{"compound": "CeIrSb", "space_group": "Pnma, No. 62", "method": "r2SCAN", "G [GPa]": 46.9, "tensile modulus [GPa]": 124, "Poisson ratio (ν)": 0.32, "mass per unit volume [g/cm3]": 11.2, "bulk modulus B [GPa]": 111, "universal anisotropy index (5G_V/GR + KV/KR − 6)": 0.27}
{"compound": "SrCa₂Mg₂", "space_group": "P4/mbm, No. 127", "method": "r2SCAN", "G [GPa]": 10.5, "tensile modulus [GPa]": 27.0, "Poisson ratio (ν)": 0.29, "mass per unit volume [g/cm3]": 1.93, "bulk modulus B [GPa]": 21.5, "universal anisotropy index (5G_V/GR + KV/KR − 6)": 0.86}
{"compound": "Mg₇Si₂O₈(OH)₆ phase A", "method": "r2SCAN", "G [GPa]": 70.7, "tensile modulus [GPa]": 173, "Poisson ratio (ν)": 0.23, "mass per unit volume [g/cm3]": 2.98, "bulk modulus B [GPa]": 105, "universal anisotropy index (5G_V/GR + KV/KR − 6)": 0.07, "lab value": "density = 2.96 g/cm³ (Phase A, calculated from crystal structure)"}
{"compound": "Ca₃Al₃TaSi₂O₁₄", "space_group": "P321, No. 150", "method": "r2SCAN", "G [GPa]": 51.4, "tensile modulus [GPa]": 134, "Poisson ratio (ν)": 0.30, "mass per unit volume [g/cm3]": 4.02, "bulk modulus B [GPa]": 112, "universal anisotropy index (5G_V/GR + KV/KR − 6)": 0.16, "lab value": "density = 4.04 g/cm³ (langasite type, single crystal, 298 K)"}
{"compound": "TbOsB₄", "space_group": "Pbam, No. 55", "method": "r2SCAN", "G [GPa]": 195, "tensile modulus [GPa]": 464, "Poisson ratio (ν)": 0.19, "mass per unit volume [g/cm3]": 10.6, "bulk modulus B [GPa]": 246, "universal anisotropy index (5G_V/GR + KV/KR − 6)": 0.05}
{"compound": "ordered Hf₀.₇₅Ti₀.₂₅", "space_group": "P6₃/mmc, No. 194", "method": "r2SCAN", "G [GPa]": 58.4, "tensile modulus [GPa]": 149, "Poisson ratio (ν)": 0.28, "mass per unit volume [g/cm3]": 11.5, "bulk modulus B [GPa]": 111, "universal anisotropy index (5G_V/GR + KV/KR − 6)": 0.01}
{"compound": "RbAuBr4", "space_group": "P21/c", "method": "r2SCAN+rVV10", "G [GPa]": 6.4, "tensile modulus [GPa]": 16.7, "Poisson ratio (ν)": 0.31, "mass per unit volume [g/cm3]": 5.11, "bulk modulus B [GPa]": 14.3, "universal anisotropy index (5G_V/GR + KV/KR − 6)": 0.81, "lab value": "RbAuBr4 (phase not stated): density = 4.92 g/cm³ (pycnometry)"}
{"compound": "SmAuIn", "space_group": "P6̄2m, No. 189", "method": "r2SCAN", "G [GPa]": 37.6, "tensile modulus [GPa]": 99.1, "Poisson ratio (ν)": 0.32, "mass per unit volume [g/cm3]": 10.8, "bulk modulus B [GPa]": 90.1, "universal anisotropy index (5G_V/GR + KV/KR − 6)": 1.8}
{"compound": "CaAgAl₃", "space_group": "Cmcm, No. 63", "method": "r2SCAN", "G [GPa]": 33.1, "tensile modulus [GPa]": 85.8, "Poisson ratio (ν)": 0.29, "mass per unit volume [g/cm3]": 3.72, "bulk modulus B [GPa]": 69.3, "universal anisotropy index (5G_V/GR + KV/KR − 6)": 0.63}
{"compound": "Ca₃Mn₂O₆", "space_group": "I4/mmm, No. 139", "method": "r2SCAN+U", "G [GPa]": 82.5, "tensile modulus [GPa]": 206, "Poisson ratio (ν)": 0.25, "mass per unit volume [g/cm3]": 4.06, "bulk modulus B [GPa]": 134, "universal anisotropy index (5G_V/GR + KV/KR − 6)": 0.26}
{"compound": "Ti3Ga2", "space_group": "P4/mbm", "method": "r2SCAN", "G [GPa]": 74.2, "tensile modulus [GPa]": 185, "Poisson ratio (ν)": 0.25, "mass per unit volume [g/cm3]": 5.71, "bulk modulus B [GPa]": 121, "universal anisotropy index (5G_V/GR + KV/KR − 6)": 1.5}
{"compound": "VCrRuSi", "space_group": "F-43m", "method": "r2SCAN", "G [GPa]": 117, "tensile modulus [GPa]": 300, "Poisson ratio (ν)": 0.29, "mass per unit volume [g/cm3]": 7.72, "bulk modulus B [GPa]": 233, "universal anisotropy index (5G_V/GR + KV/KR − 6)": 0.19}